DFT results

| formula | system | method | closest O···Zr contact, O of the molecule to Zr of the surface [Å] | closest Mo···O contact, Mo of the molecule to O of the surface [Å] | precursor Mo height above the top non-hydrogen atom of the undisturbed layer [Å] | net Bader charge of the adsorbed molecule [e] |
|---|---|---|---|---|---|---|
| hydroxylated (-111) surface of monoclinic ZrO2, with 4.5 bridging OH groups per nm² | MoO2Cl2 adsorbed on a full inhibitor layer of acetylacetone (enol) (bound by Hacac + OH* → C5H7O2* + H2O; 3.0 per nm²), 1.33 nm² surface unit cell | r2SCAN+rVV10 | 2.39 | 2.10 | -1.8 | -0.21 |